With r²SCAN, we obtain for Hf4GaSnN2 [P-6m2] a ħω_p of 4.85 eV, an RMS Fermi velocity of 6.29 ×10⁵ m/s, a ρλ of 13.9 ×10⁻¹⁶ Ω m², a minimum plasma energy ħω_p of 3.34 eV, a maximum plasma energy ħω_p of 5.46 eV and a resistivity scaling figure of merit ρλ for the best axis of 11.6 ×10⁻¹⁶ Ω m².
Calculations on ZrPd2Bi [P4/mmm] with r²SCAN yield a ħω_p of 4.92 eV, an RMS Fermi velocity of 7.34 ×10⁵ m/s, a ρλ of 16.5 ×10⁻¹⁶ Ω m², a minimum plasma energy ħω_p of 3.30 eV, a maximum plasma energy ħω_p of 5.56 eV and a resistivity scaling figure of merit ρλ for the best axis of 13.7 ×10⁻¹⁶ Ω m².
Calculations on Ti$_{2}$Rh$_{5}$Ir [#38] with r²SCAN yield a ħω_p of 4.82 eV, an RMS Fermi velocity of 4.19 ×10⁵ m/s, a ρλ of 9.59 ×10⁻¹⁶ Ω m², a minimum plasma energy ħω_p of 4.73 eV, a maximum plasma energy ħω_p of 4.91 eV and a resistivity scaling figure of merit ρλ for the best axis of 9.00 ×10⁻¹⁶ Ω m².
Calculations on Cu8Sb [I4/mmm] with r²SCAN yield a ħω_p of 6.90 eV, an RMS Fermi velocity of 8.55 ×10⁵ m/s, a ρλ of 9.36 ×10⁻¹⁶ Ω m², a minimum plasma energy ħω_p of 6.74 eV, a maximum plasma energy ħω_p of 7.19 eV and a resistivity scaling figure of merit ρλ for the best axis of 8.59 ×10⁻¹⁶ Ω m².